Calculated properties

At the r2SCAN meta-GGA level, Zr-site Bi in Zr3Y5N8 in R-3m (1 of 6 replaced) shows a DOS near EF (about ±0.4 eV) of 0.182 states/eV per atom.

At the WC level, Al4CuMo in P4/mmm shows a DOS near EF (about ±0.4 eV) of 0.513 states/eV per atom.